Computed values

Task: estimate the DFT (PBEsol) result for orthorhombic Ni₃Co₃Nb₅Ti [Imm2, #44] (remark: doubtful: the cell and its end members may not have kept one structure).
Answer: energy of mixing from TiNb5Co6 and TiNb5Ni6 in the Immm structure 7.217 meV/atom